We ran rev-vdW-DF2 on CHCHCHCCH adsorbed on the Ru(10-11) surface and found that its net QTAIM charge on the adsorbate is -0.99 e, its adsorption-induced work function change at a coverage of one adsorbate per 0.93 nm² is -0.71 eV and its highest-frequency harmonic mode of the adsorbate is 3048 1/cm.
When SiH2(NMe2)2 adsorbed on bare Rh(111) (molecular adsorption, coverage 1.01 nm⁻²) is calculated with r2SCAN+rVV10 (remark: at best metastable, as a reacted form is lower in r2SCAN+rVV10), the net atoms-in-molecules (Bader) charge on the adsorbate is 0.17 e and the adsorbate-induced work function change is -1.04 eV.
When SiF4 on α-cristobalite SiO2(101) with 2.4 trimethylsiloxy and 2.4 OH groups per nm² (molecular adsorption, coverage 0.61 nm⁻²) is calculated with r2SCAN+rVV10 (remark: one of several forms of this termination; at best metastable, as a reacted form is lower in r2SCAN+rVV10), the net atoms-in-molecules (Bader) charge on the adsorbate is -0.04 e and the change in vacuum level on adsorption is 0.09 eV.
When CO* on O-precovered Ir(111), 5.8 O nm⁻² (slab cell with a surface area of 1.03 nm²) is calculated with rev-vdW-DF2, the net QTAIM charge on the adsorbate is -0.06 e, the change in work function due to adsorption is 0.03 eV and the highest-frequency harmonic mode of the adsorbate is 2027 1/cm.
When CCCCHO adsorbed on the Mo(110) surface is calculated with rev-vdW-DF2, the net QTAIM charge on the adsorbate is -2.22 e, the adsorption-induced work function change at a coverage of one adsorbate per 1.12 nm² is -0.09 eV and the highest-frequency harmonic mode of the adsorbate is 3048 1/cm.